Calculated properties

Compound & Symmetry & Functional & Formation energy [eV/atom] \\
\hline
Rh5Ge3 & Pbam & DFT (r2SCAN) & -0.47 \\
ScHfIn6 & P4/mmm & DFT (r2SCAN) & -0.27 \\
GaMoTa & I4mm & DFT (r2SCAN) & -0.21 \\
C11H19ClN2Pd & P-1 & r²SCAN+rVV10 & -0.15 \\
In2Cu5Ba & Immm & DFT (r2SCAN) & -0.01 \\
FeNb2Si2 & C2/m & DFT (r2SCAN) & -0.56 \\
BaSrCu2As2 & P-3m1 & DFT (r2SCAN) & -0.92 \\
HfRh3B & Pm-3m & DFT (r2SCAN) & -0.82 \\
HgMgI3 & C2/m & r²SCAN+rVV10 & -0.79 \\
Ga3Pd2Sr4 & C2/m & DFT (r2SCAN) & -0.53 \\
ZnHf4GeC2 & P-6m2 & DFT (r2SCAN) & -0.76 \\
PaCrF6 & I4/mmm & r²SCAN+U & -3.55 \\
Sr3Mg2Ag4 & C2/m & DFT (r2SCAN) & -0.23 \\
AgI2Br & P2_1/c & r²SCAN+rVV10 & -0.17 \\
CoMnBaP2 & I-4m2 & DFT (r2SCAN) & -0.89 \\
IrRh3B3 & R-3 & DFT (r2SCAN) & -0.31 \\